## KMnF₃, (100) thin film, approximately 9 Å thick
HSE06 results
remark: not the ground state
calculated band gap: 3.70 eV

## Sc3Ir2In3 (P-62m), (10-10) surface, 6.4 Å film
r²SCAN results
density of states within about 0.2 eV of the Fermi level: 0.748 states/eV per atom

## K₂Ag₂TiSe₄ (#21)
DD-RSH-CAM results
calculated widest gap near the Fermi level: 2.899 eV
calculated gap between filled and empty levels: 2.899 eV

## TiPtTe₄ (#164), bismuth atom occupying a platinum lattice site (BiPt), site fraction 1/4
HSE06+D3(BJ) results
substitution energy: 2.52 eV

## MgMo₂Si₂ (#127), (1 0 0) slab, 13.2-Å-thick slab
r2SCAN+SOC results
density of states within about 0.2 eV of the Fermi level: 0.562 states/eV per atom

## TiMn2Al (Fm-3m), neutral Ti vacancy, 32-atom cell
r²SCAN results
remark: doubtful
mean outward shift of the defect site's first shell of neighbours: -0.091 Å
largest shift of a host atom: 0.091 Å

## Cr₃MnGa₂ (#99), neutral gallium-on-manganese antisite defect (GaMn), supercell of 24 atoms
r²SCAN results
remark: doubtful
mean outward shift of the defect site's first shell of neighbours: 0.024 Å
largest shift of a host atom: 0.141 Å

## Sb₄S₂SeTe₃ (#8), isolated sheet, layer number N = 1
GW (G0W0@r2SCAN) results
calculated smallest direct gap: 1.579 eV

## BaRhIrSn2 (I-4m2)
HSE06 results
calculated band gap: 0.00 eV

## V4Co5 (I4/mmm), (110) surface, 10.7 Å film
r²SCAN results
surface energy: 3.13 J/m²

## VCr2Pt8 (Immm), (001) surface, 17.3 Å film
LDA results
remark: doubtful: it includes the strain energy of another functional's geometry
surface energy: 2.66 J/m²

## La₃IrIn₃Sn₂ (#189)
HSE06 results
formation energy: -0.83 eV per atom

## Pt₂NiZn (#139), (1 0 0) slab, 7.8-Å-thick slab
HSE06 results
remark: doubtful: it includes the strain energy of another functional's geometry
surface energy: 1.85 J/m²

## BaCu2Te2 (Pnma), (010) surface, 4.4 Å film
PBEsol results
ionization potential: 3.85 eV

## InN (#216), nickel atom occupying an indium lattice site (NiIn), Ni doping level: 12.5%
PBEsol results
remark: doubtful: the moment doesn't fit the electron count, so bands are partly filled on this k-mesh
net spin moment of the cell: 0.812 μB
largest spin moment on one atom: 0.538 μB

## Nb₃MoAl₂C₂ (#156), (112̄0) slab, 7.7-Å-thick slab
r²SCAN results
density of states within about 0.2 eV of the Fermi level: 0.515 states/eV per atom

## WMoSeTe3 (Pm)
r2SCAN+D3(BJ) results
formation energy: -0.28 eV per atom

## Ta2Nb5 (R-3m), (0001) surface, 19.9 Å film
r2SCAN+SOC results
work function: 3.94 eV

## In2Ga5P3Sb4 (Cm), O substituting for P (next to 4 In), 1 in 9
r²SCAN results
substitution energy: -0.65 eV

## BaCaO₂ (#62), (0 1 0) slab, 7.3-Å-thick slab
r²SCAN results
surface energy: 0.94 J/m²

## α-quartz GeO₂
HISS results
calculated widest gap near the Fermi level: 6.617 eV
calculated gap between filled and empty levels: 6.617 eV
expt.: band gap 6.6 eV (hexagonal, quartz type)

## Sc₂SbTe (#160), neutral scandium vacancy (VSc) (site 1 of 2), supercell of 28 atoms
PBEsol results
density of states within about 0.4 eV of the Fermi level: 0.466 states/eV per atom

## La2RuPd (Fm-3m), (110) surface, 5.0 Å film
mBEEF results
remark: doubtful: it includes the strain energy of another functional's geometry
surface energy: 0.51 J/m²

## Sc₄Co (#87), (1 0 1) slab, 5.9-Å-thick slab
r²SCAN results
surface energy: 1.12 J/m²